DFT results

crystal & space group & system & method & remark & result \\
\hline
CeB2C & R-3m & (10-11) slab, terminated by a half layer of B2C over Ce & DFT-r2SCAN & - & shift of the outer B atoms toward the vacuum, relative to the slab midplane -0.30 angstrom; shift of the outer C atoms toward the vacuum, relative to the slab midplane 0.02 angstrom \\
LaVO4 & P21/c & interstitial O & r2SCAN with HSE06 band edges & further charges may be stable & number of unpaired spins in charge state +2 0.00; number of unpaired spins in charge state +1 1; number of unpaired spins in charge state 0 0.00; number of unpaired spins in charge state -2 0.00 \\
wurtzite AlN & P6_3mc & vacancy–Hf complex (V_Al–Hf_Al) & DFT-r2SCAN & v_Al can rearrange into a lower defect & association energy (positive means attraction) for Hf_Al[+] + V_Al[+] → (Hf_Al-V_Al)[2+] -0.50 eV; association energy (positive means attraction) for Hf_Al[+] + V_Al[0] → (Hf_Al-V_Al)[+] 0.28 eV; association energy (positive means attraction) for Hf_Al[+] + V_Al[−] → (Hf_Al-V_Al)[0] 1.20 eV; association energy (positive means attraction) for Hf_Al[+] + V_Al[2−] → (Hf_Al-V_Al)[−] 1.68 eV; association energy (positive means attraction) for Hf_Al[+] + V_Al[3−] → (Hf_Al-V_Al)[2−] 2.12 eV \\
VP4 & C2/c & (010) surface, ending in 2 P over 2 P and V, from the bulk band edges & DFT-r2SCAN & - & valence band maximum below the vacuum level 4.87 eV \\
Zr2TiAg & P4/mmm & (100) slab, terminated by a half layer of TiAg over 2 Zr & DFT-r2SCAN & - & surface energy γ 1.81 J/m² \\
Au2Sb3Xe2F19 & P-1 & (010) slab, terminated by a half layer of F over Xe, from the bulk band edges & r2SCAN+rVV10 & - & CBM depth below vacuum 7.02 eV \\
Sr2CaReO6 & P21/c & (10-1) surface, ending in O over O & DFT-r2SCAN & - & work function 3.20 eV \\
sinoite (Si2N2O) & - & P–B complex (P_Si–B_Si) & PBE0 & - & (0/+) charge transition level above the VBM 0.64 eV; (2−/0) charge transition level above the VBM 5.67 eV \\